tetragonal BSi2P in I-42d by DFT-r2SCAN (remark: without LO-TO splitting) → highest Γ-point phonon frequency 765 1/cm
MgZnSeTe in R3m, -0.8% biaxial strain in the (0001) plane by DFT-PBEsol (remark: without LO-TO splitting) → highest Γ-point phonon frequency 276 1/cm
NiAu3 in P4/mmm, -1.5% biaxial strain in the (001) plane by MACE-MPA-0 (machine-learned potential) (remark: without LO-TO splitting) → highest Γ-point phonon frequency 184 1/cm
monoclinic YBS3 in C2/m, under biaxial strain of +1.5% in the (001) plane by PET-OMAD-S (machine-learned potential) (remark: without LO-TO splitting) → highest Γ-point phonon frequency 679 1/cm